Calculated properties

S replacing Cu at the Σ5 (310) symmetric tilt boundary about [001] in the θ phase CuAl2, Γ = 1/0.91 atoms/nm² by PBEsol (remark: not checked against measurements; the solute relaxes over 1 Å off that site) -> segregation energy from a substitutional site in bulk CuAl2 (negative if bound) (most stable site) -0.95 eV